Task: estimate the rev-vdW-DF2 result for a two-dimensional crystal of MnBr$_2$ (#186) (3 layers).
Answer: average nearest-neighbor distance 2.683 angstrom, vertical distance between the top and bottom atoms 15.58 angstrom and average interlayer spacing 6.270 angstrom

Task: estimate the PET-MAD-S 1.6 (machine-learned potential) result for Rb$_2$CdF$_4$ (#139) (remark: without LO-TO splitting).
Answer: ω$_{max}$(Γ) 437 cm-1

Q: What does PET-OMAD-S (machine-learned potential) give for Cu$_3$AgGe$_2$S$_6$ (#1)?
A: The v$_t$ (polycrystal) is 2.354 km/s and the Debye temperature Θ$_D$ from the average sound velocity is 296.6 K.

Task: estimate the DFT (LDA) result for the neutral point defect $\mathrm{V_{Br}}$ (site 2 of 3) in NaGaBr$_4$ (#62) (24-atom cell).
Answer: total magnetic moment per cell 1 μB and maximum local spin moment 0.245 μB

Q: What does hybrid DFT (HSE06) give for the neutral point defect $\mathrm{Mg_{i}}$ in MgAg$_5$Zn (#123) (28-atom cell, from the pure elements) (remark: doubtful: it includes the strain energy of another functional's geometry)?
A: The ΔE$_f$ is -0.67 eV.

Q: What does HSE12s give for the point defect $\mathrm{Rh_{Au}}$ in Nb$_3$Au (#223) (1 in 8)?
A: The electronic density of states near the Fermi level (within about 0.4 eV) is 0.966 states/eV per atom.

Q: What does DFT (LDA) give for Cu$_3$Ge (100) (#139) (11.0 Å film) (remark: doubtful)?
A: The electronic density of states near the Fermi level (within about 0.2 eV) is 0.294 states/eV per atom.

Task: estimate the rMGGAC result for CaPd$_2$Sn (#194).
Answer: electronic density of states near the Fermi level (within about 0.4 eV) 0.487 states/eV per atom